Computed values

According to r2SCAN+rVV10, the etch step (*Ge)2(*GeCl)GeCl + Br(g) → (*Ge)2GeBrCl + *GeCl• (Br• breaking the Ge-Ge dimer bond) on Ge(100)-(2×1), with one Cl on each dimer atom (1.28 nm² cell) (remark: without the halogen atom's spin-orbit coupling) has a zero-point energy correction to the pre-reaction adsorption energy of 0.01 eV and a reaction ZPE change, ΔZPE_rxn (product minus separated reactants) of 0.02 eV.

According to r2SCAN+rVV10, the etch step (*O)SiF3 + CF3(g) → *OCF3 + SiF3(g) (CF3• breaking the last Si-O back bond, from the O side; once the site has reacted with 2 HF) on non-crystalline SiO2 with 4.1 F atoms per square nanometre (starting geometry around one Si atom: Si-F bonds of 1.56, 1.57 and 1.57 Å, Si-O bond of 1.60 Å, in a cell of 1.45 nm²) (remark: one patch of a glass that a learned potential made; one site of one small amorphous model; the surface is metastable, as it has a lower form) has a zero-point energy correction to the pre-reaction adsorption energy of 0.02 eV and a zero-point contribution to the reaction energy with reactants and products both at infinite separation of 0.01 eV.